First-principles data

Crystal & Space group & Method & Reflectance (450 nm) [%] & Reflectance (550 nm) [%] & Reflectance (633 nm) [%] & Reflectance (650 nm) [%] \\
\hline
Zr2NiP2 & P6_3/mmc & DFT-r2SCAN & 43 & 56 & 52 & 51 \\
ScNi2Si2 & I4/mmm & DFT-r2SCAN & 39 & 39 & 48 & 51 \\
Mn6Ni16As7 & Fm-3m & DFT-r2SCAN & 48 & 48 & 52 & 53 \\
BaMg6Cd2 & P4/mmm & DFT-r2SCAN & 78 & 72 & 74 & 75 \\
WNi6Rh & I4/mmm & DFT-r2SCAN & 63 & 65 & 66 & 67 \\
AcURu2 & R-3m & DFT-r2SCAN & 52 & 55 & 58 & 58 \\
tetragonal Mo5Si3 & - & DFT-r2SCAN & 57 & 52 & 55 & 55 \\
TaPtGa & P6_3/mmc & DFT-r2SCAN & 49 & 52 & 56 & 57 \\
Zr2TaRh & P4/mmm & DFT-r2SCAN & 49 & 58 & 61 & 61 \\
TiPdPt2 & P4/mmm & DFT-r2SCAN & 64 & 63 & 63 & 64 \\
PdPtCuAl & Pmmm & DFT-r2SCAN & 56 & 61 & 61 & 61 \\
Sr5In9 & R-3m & DFT-r2SCAN & 62 & 61 & 61 & 61 \\
Nb3Rh2Pt & P4/mmm & DFT-r2SCAN & 58 & 64 & 63 & 63 \\
Ni3Al2 & P4/mmm & DFT-r2SCAN & 45 & 48 & 54 & 55 \\
Pd3Au2Ga8 & Cmmm & DFT-r2SCAN & 66 & 64 & 64 & 65 \\
Mn2CoSi & I4/mmm & DFT-r2SCAN & 48 & 46 & 50 & 51 \\